Calculated properties

Compound	Symmetry	System	Theory	Remark	Result
kesterite Cu2ZnSnSe4	-	-	r2SCAN with spin–orbit coupling	The undoped crystal's own electrons and holes change the coefficient by 10 μV/K or more up to 10¹⁹ per cm³ at 300 K, up to 10²⁰ at 600 K and up to 10²⁰ at 900 K, and the second set's often at heavier doping and lower temperature too. Those values, of which some even have their sign reversed, hang on the gap, and on giving electrons and holes the same relaxation time. r2SCAN usually makes a gap too narrow. HSE06 gives these bands a gap of 0.75 eV	undoped conductivity over relaxation time (300 K) 0.28 ×10¹⁸ per Ω m s; undoped conductivity over relaxation time (600 K) 1.1 ×10¹⁸ per Ω m s; undoped conductivity over relaxation time (900 K) 2.4 ×10¹⁸ per Ω m s
SbO(AsO4)	No. 19	-	DFT (r2SCAN)	-	highest polar longitudinal frequency 959 cm-1
RuB2-type OsB2	-	conduction-band electrons	r2SCAN with spin–orbit coupling	The undoped crystal's own electrons and holes change the coefficient by 10 μV/K or more up to 10²¹ per cm³ at 300 K, up to 10²¹ at 600 K and up to 10²¹ at 900 K, and the second set's often at heavier doping and lower temperature too. Those values hang on the overlap, and on giving electrons and holes the same relaxation time. r2SCAN can close a real gap. HSE06 gives these bands no gap	highest power factor over relaxation time (300 K) 0.28 ×10¹⁰ W/(m K² s); highest power factor over relaxation time (600 K) 1.0 ×10¹⁰ W/(m K² s); highest power factor over relaxation time (900 K) 1.9 ×10¹⁰ W/(m K² s)
Sr2ZnS3	No. 62	-	DFT (r2SCAN)	-	mean static permittivity 12.0; mean polar phonon 34 meV; mean phonon 21 meV
AuInS2	No. 166	-	DFT (r2SCAN)	-	nearest neighbours (Au–S) 2.28 Å; nearest neighbours (In–S) 2.63 Å
ReTeS	F-43m	electrons	r2SCAN with spin–orbit coupling	The undoped crystal's own electrons and holes change the coefficient by 10 μV/K or more up to 10¹⁹ per cm³ at 300 K, up to 10²⁰ at 600 K and up to 10²¹ at 900 K, and the second set's often at heavier doping and lower temperature too. Those values, of which some even have their sign reversed, hang on the gap, and on giving electrons and holes the same relaxation time. r2SCAN usually makes a gap too narrow. HSE06 gives these bands a gap of 0.43 eV	Seebeck coefficient at 600 K (doping 1e+18 per cm³) 90 μV/K; Seebeck coefficient at 600 K (doping 1e+19 per cm³) 42 μV/K; Seebeck coefficient at 600 K (doping 1e+20 per cm³) -179 μV/K; Seebeck coefficient at 600 K (doping 1e+21 per cm³) -112 μV/K
BaMg2V2O8	No. 148	-	DFT (r2SCAN)	-	electron Frohlich coupling 8.80; hole Frohlich coupling 7.90; mean longitudinal polar phonon 50 meV
Ca4As2Te	Fd-3m	at 300 K	r2SCAN+rVV10	-	cubic forces at classical thermal displacements percent of harmonic 21; four phonon percent of heat carrying phonons scattering 5; tunnelling percent of conductivity 7